DFT results

| compound | space group | method | result |
|---|---|---|---|
| orthorhombic Ba3GeSe5 | Pnma | r2SCAN+rVV10 | average partial charge on barium by Bader partitioning 1.47 e; average partial charge on germanium by Bader partitioning 1.03 e; average partial charge on selenium by Bader partitioning -1.09 e |
| LaY3Se4 | P63/mmc | r2SCAN+rVV10 | ε_2^inter(0.5 eV) 95; ε_2^inter(0.75 eV) 31; ε_2^inter(1 eV) 18; ε_2^inter(1.25 eV) 7.0; ε_2^inter(1.5 eV) 4.7; ε_2^inter(2 eV) 2.5 |
| monoclinic PuHgBr6 | C2/m | r2SCAN+rVV10 | mean Bader basin volume V_Bader of Hg 21.1 Å³; mean Bader basin volume V_Bader of Pu 19.2 Å³; mean Bader basin volume V_Bader of Br 36.5 Å³ |
| triclinic CuPbK2F8 | P-1 | r2SCAN shifted to the HSE06 gap | principal refractive index at 589 nm (39° from a) 1.43; 589 nm refractive index for polarization 52° off the c-axis 1.50; 589 nm refractive index for polarization 46° off the c-axis 1.51 |